First-principles data

1. Cs3LiFeO4 (Cc, No. 9): r2SCAN+U mean electron effective mass 6.90 electron masses
2. Mg2In3TiS8 (R-3m, No. 166): DFT-r2SCAN mean electron effective mass 0.94 electron masses